Calculated properties

Cs₂Zn₂STe₂(110) surface in C2/m, No. 12, 8.2 Å film | PBEsol+D3(BJ) | E_vac − E_CBM 1.7 eV
Nb₈Mo, (110) film, about 14 Å thick, with Ta for the outermost Nb | GGA-PBEsol | WF 4.9 eV
TiRhCu4 in F-43m, Hf substituting for Ti, 1 in 4 | r²SCAN+SOC | ΔE_sub -0.6 eV
Ni₆CoPt in P-6m2, No. 187 | HSE (remark: doubtful: the cell isn't fully relaxed) | formation energy per atom -0.1 eV per atom
Bi₃S₄ in R-3m, No. 166, sheet, 2 layers | rVV10 | DOS near E_F (about ±0.2 eV) 0.337 states/eV per atom
ZrAuIn, (10-10) film, about 12 Å thick (on the ordered crystal's own axes), with Pd for the outermost Au | GGA-PBEsol | calculated E_g 0.0 eV
BaCoSi(100) surface in P4/nmm, No. 129, 7.8 Å film | GAM | total magnetic moment per atom 0.1 μ_B/atom
NpIr2Si2 in P4/nmm | r²SCAN (remark: not the ground state) | total magnetic moment per atom 0.7 μ_B/atom
AgBC₄N₄ in P-43m, No. 215, Re_Ag defect, 1 in 4 | r²SCAN (remark: doubtful: the run may have ended in a false, metastable or unconverged electronic or spin state) | calculated energy gap between occupied and unoccupied states 0.000 eV
YScIn₂N₄(110) surface in P4mm, No. 99, 11.7 Å film | MS0 (remark: doubtful: it includes the strain energy of another functional's geometry) | specific surface energy 0.9 J/m2
LiBaP in P-6m2, No. 187, V_Li[0] defect, 54-atom cell, from the pure elements | HSE (remark: doubtful: it includes the strain energy of another functional's geometry) | formation enthalpy 2.0 eV
PtPd₉Zn₂ in P4/mmm, No. 123, V_Pt[0] defect, 48-atom cell | r²SCAN | mean outward NN displacement Δr around the defect -0.037 Å | maximum host-atom displacement Δr_max 0.064 Å
Ti₂Ga in Cmcm, No. 63, Zr_Ti defect (next to 4 Ga and 8 Ti), 1 in 24 | r²SCAN | ΔE_sub 0.6 eV
Sr8Bi4OF2 in I4/mmm, Ge substituting for Bi (14-fold site), 1 in 8 | GGA-PBEsol | ΔE_sub 1.7 eV
YCo2Si2 in I4/mmm, (100) surface, 7.7 Å film | HSE (remark: doubtful: it includes the strain energy of another functional's geometry) | specific surface energy 2.5 J/m2
Pb₇Ge₅O₁₆ in Pm, No. 6 | r²SCAN | volume per atom 17 A^3/atom
SrZnB₂O₅ in C2, No. 5 | PBEsol+D3 | calculated widest DOS gap near the Fermi level E_F 3.644 eV | calculated energy gap between occupied and unoccupied states 3.644 eV
AgIn₃Sb₂Te₂ in P-4m2, No. 115, Al_In defect (next to 2 Sb and 2 Te), 1 in 12 | PET-OMat-S (machine-learned potential) | ΔE_sub -0.1 eV
NiCu4Al5 in P4/mmm, (110) surface, 8.3 Å film | r²SCAN | avg. NN distance r_NN 2.509 Å | vertical distance between the film's topmost and bottommost nuclei 6.500 Å | shortest interatomic contact 2.382 Å
α-MoB₂, Cu_Mo defect, 12.5% Cu | r²SCAN | cell parameter a 3.035 Å | length of lattice vector c 3.266 Å | average bond length at the dopant site (12 nearest neighbors) 2.379 Å | ΔV_atom/V_atom -0.605 %
Ni6InSb in P-6m2, neutral Sb-on-Ni antisite (site 1 of 2), 24-atom cell, from the pure elements | GGA-PBEsol | formation enthalpy 1.7 eV
LaYAlGa in I-4m2, No. 119 | PET-OMAD-S (machine-learned potential) | alloy formation enthalpy from the Fm-3m parent compounds LaYAl₂ and LaYGa₂ 8.018 meV/atom
Co3Si in Pmmn, (100) surface, 5.9 Å film | HSEsol (remark: doubtful: it includes the strain energy of another functional's geometry) | specific surface energy 1.6 J/m2
Ru₆CoAg in P4/mmm, No. 123, Au_Co defect, 1 in 4 | r²SCAN | cell parameter a 3.797 Å | length of lattice vector c 7.617 Å | average bond length at the dopant site (12 nearest neighbors) 2.722 Å | ΔV_atom/V_atom 1.719 %
Pd2SnP in Pnma, (100) surface, 13.8 Å film | optB86b-vdW (remark: doubtful: it includes the strain energy of another functional's geometry) | specific surface energy 1.1 J/m2
CaMg₅Sn₆(010) surface in C2/m, No. 12, 21.5 Å film | optPBE-vdW (remark: doubtful: it includes the strain energy of another functional's geometry) | specific surface energy 0.5 J/m2
BiAlB₂O₆ in C2, No. 5, Cd_Al defect, 1 in 4 | GGA-PBEsol | cell parameter a 7.099 Å | cell parameter along the b axis 6.117 Å | length of lattice vector c 7.091 Å | average bond length at the dopant site (4 nearest neighbors) 2.077 Å | ΔV_atom/V_atom 3.416 %
UAl₃(111) surface in Pm-3m, No. 221, 12.2 Å film | PBEsol+SOC (remark: not the ground state; doubtful) | specific surface energy 1.7 J/m2
CaYCu₂Ga₄(110) surface in Amm2, No. 38, 5.3 Å film | DFT-LDA (remark: doubtful: it includes the strain energy of another functional's geometry) | specific surface energy 1.6 J/m2
ScTiNi4Ga2 in P-6m2, neutral Ni vacancy (next to 3 Ga, 4 Ni, 3 Sc and 1 Ti), 32-atom cell, from the pure elements | GGA-PBEsol | formation enthalpy 1.3 eV
Mn₂Co₂SiGe(11-20) surface in P-6m2, No. 187, 6.0 Å film | HSE | DOS near E_F (about ±0.2 eV) 0.201 states/eV per atom | spin polarization near E_F 15.41 % | maximum spin magnetic moment on a single atom 3.933 Bohr magnetons
HfTi₂Zn₃ in P4/mmm, No. 123, V_Zn[0] defect (next to 8 Ti and 6 Zn), 24-atom cell, from the pure elements | GGA-PBEsol | formation enthalpy 2.0 eV